{"compound": "cobalt solute at the Σ7 CSL symmetric tilt boundary (321)[1̄11] in fcc copper", "system": "replacing the most tightly squeezed copper atom, one solute atom for every 0.96 nm²", "method": "DFT (r2SCAN)", "remark": "this method missed its lab check", "dopant or impurity segregation energy, bulk Cu substitutional site as zero (negative if trapped) [eV]": 0.16}